Computed values

According to r2SCAN ΔSCF on r2SCAN+rVV10 geometries, an O atom (in Cl2HOTi; bonded to H and Ti, and to Ti of the surface) of the adsorbed product of the step O-TiCl3* + H2O → O-TiCl2(OH)* + HCl (earlier: TiCl4 binds at O-H and loses Cl as HCl) on hydroxyl-covered anatase TiO2(001) with a terminal OH density of 4.7 × 10¹⁴ cm⁻² (at a coverage of 0.78/nm²) (remark: its lab check passed, but had no case like this; the real surface's full reconstruction is left out; the product may have lower forms) has a core-level O 1s binding-energy shift (relative to the substrate's own line) of 1.71 eV and an initial-state part of the O 1s shift (relative to the substrate's own line) of 0.37 eV.
According to LAK on r2SCAN geometries, an O atom (of a hydroxyl; neighbours Zn at 2.05 Å (which has 4 O), Zn at 2.06 Å (4 O), Zn at 2.09 Å (4 O); H at 1.005 Å; 1.0 Å from the defect) at interstitial H (charge +1; as a hydroxyl; nearest metals Zn at 2.3 Å, Zn at 2.4 Å, Zn at 2.8 Å, Zn at 2.9 Å and In at 2.9 Å) in a-InGaZnO (In:Ga:Zn = 1:3:6) (remark: such values missed their lab check; a learned potential made the glass) has a quadrupole coupling C_Q of ¹⁷O of 4.63 MHz and a field-gradient asymmetry η of 0.89.
At the one-shot HSE06 on r2SCAN+rVV10 orbitals and geometries level, a freestanding (100)-oriented HfO2 thin film 6 cation layers thick, cut from the ferroelectric orthorhombic Pca2_1 phase (c-polar, 1×2 surface cell (51 Å²), clean faces, 1 Y_Hf + 1 H_i, both at the outermost cation layer) (remark: not checked against measurements; the doped film is only metastable; the k-mesh can miss a band edge) shows an ionisation energy (face near the dopants) of 7.11 eV, an ionisation energy (far face) of 8.45 eV, an electron affinity (face near the dopants) of 1.56 eV, an electron affinity (far face) of 2.90 eV and a computed band gap (counting any surface states) of 5.5 eV.
At the ωB97X-D3(BJ) level, gaseous Fe(chd)(CO)3⁻ (doublet, rearranged, anion of: tricarbonyl(1,3-cyclohexadiene)iron) shows a shortest Fe-C distance of 1.770 Å.